Computed values

crystal, symmetry, case, functional, lower vibrational energy ħω of Ar perpendicular to the migration path (host atoms fixed) [meV], higher vibrational energy ħω of Ar perpendicular to the migration path (host atoms fixed) [meV]
Ni2Si (dinickel silicide), Pnma, "interstitial Ar (Ar_i) diffusion, at the highest saddle along [010] from the kick-out minimum (Ar in the Si site), Ar with 5 Ni and 3 Si nearest neighbours, displaced Ni host atoms", DFT (r2SCAN), 26, 40